First-principles data

formula, space group, case, method, remark, result
Bi2FeO6Sc, R3, "chlorine substituting for oxygen (Cl_O) (site 1 of 2), doped with 16.7% chlorine", HSEsol, not the ground state, calculated gap between filled and empty levels 1.972 eV; net spin moment of the cell 4 μB; largest spin moment on one atom 3.341 μB
ordered Ga0.2Al0.8As0.8Sb0.2, Cm, "neutral arsenic vacancy (V_As) (site 4 of 4), 30-atom supercell", PBE, -, calculated gap between filled and empty levels 0.000 eV
InGaAlAs3, P3m1, -, PBEsol, -, calculated gap between filled and empty levels 0.000 eV
ordered PbS0.75Se0.25, P4/mmm, "phosphorus substituting for sulfur (P_S) (site 1 of 2), 1-in-12 replacement", PBEsol, -, calculated gap between filled and empty levels 0.000 eV
ordered Si0.5Ge0.5, Cm, "neutral silicon vacancy (V_Si) (site 6 of 6), 36-atom supercell", GFN1-xTB (tight binding), -, calculated gap between filled and empty levels 0.000 eV
As4Ca4GaLi, Cm, "neutral lithium self-interstitial (Li_i), 30-atom supercell", PW91, -, calculated gap between filled and empty levels 0.000 eV
Ge2Si, P3m1, "Sb substituting for Ge (site 3 of 8), 12.5% Sb", SCAN, -, calculated gap between filled and empty levels 0.000 eV
BiLi2NbO6, R3, -, HSE06@PBE, -, calculated gap between filled and empty levels 2.786 eV
HfSiO4, I41/amd, "neutral Hf vacancy, 36-atom cell", PBE, -, calculated gap between filled and empty levels 0.000 eV
AlGa3In2N6, P3m1, "carbon substituting for nitrogen (C_N) (site 6 of 6), 1-in-24 replacement", PBEsol, -, calculated gap between filled and empty levels 0.000 eV
As5Ga6Sb, R3, -, PBEsol, -, calculated gap between filled and empty levels 0.104 eV
ordered Sn0.25Si0.75, P3m1, -, r2SCAN+rVV10, -, calculated gap between filled and empty levels 0.111 eV
Ge6Si5Sn, P3m1, "carbon substituting for germanium (C_Ge) (site 5 of 6), doped with 16.7% carbon", LDA, -, calculated gap between filled and empty levels 0.000 eV
pilsenite (Bi4Te3), R-3m, "phosphorus substituting for tellurium (P_Te) (6-fold site), doped with 16.7% phosphorus", PBE+D3(BJ), -, calculated gap between filled and empty levels 0.000 eV
Ga3Al3As5Sb, P1, "neutral Sb-on-Al antisite (site 2 of 3), 24-atom cell", PBE, -, calculated gap between filled and empty levels 0.000 eV
ordered InP0.5As0.5, P-4m2, "neutral indium vacancy (V_In), 32-atom supercell", PBE+D3(BJ), -, calculated gap between filled and empty levels 0.000 eV
magnesium ferrite, I41/amd, -, vdW-DF-cx, -, calculated gap between filled and empty levels 0.000 eV
CdBeSeTe, P3m1, "Bi substituting for Se, 1 in 9", r2SCAN0, -, calculated gap between filled and empty levels 1.272 eV; largest spin moment on one atom 0.426 μB
ordered Mg0.25Zn0.75O, Pmm2, "phosphorus substituting for oxygen (P_O) (next to 1 Mg and 3 Zn), 1-in-16 replacement", HSE06@PBE, -, calculated gap between filled and empty levels 1.046 eV; net spin moment of the cell 1 μB; largest spin moment on one atom 0.240 μB
YSc4N5, I4/m, -, WC, -, calculated gap between filled and empty levels 0.000 eV
In3GaTeSe3, P3m1, "Si substituting for In (next to 1 In and 3 Se), 16.7% Si", HSE06, "doubtful: the step to a band edge, which was taken from another method's bands, may not hold here", calculated gap between filled and empty levels 0.000 eV
sylvanite AgAuTe4, -, "neutral silver self-interstitial (Ag_i), 24-atom supercell", r²SCAN, -, calculated gap between filled and empty levels 0.000 eV
AlGa2In3Sb6, P3m1, "tin substituting for indium (Sn_In) (site 3 of 3), 1-in-9 replacement", PBE+D3(BJ), -, calculated gap between filled and empty levels 0.000 eV
ordered InP0.25As0.25Sb0.5, Pmm2, "neutral antimony vacancy (V_Sb) (site 2 of 2), 32-atom supercell", LDA, -, calculated gap between filled and empty levels 0.000 eV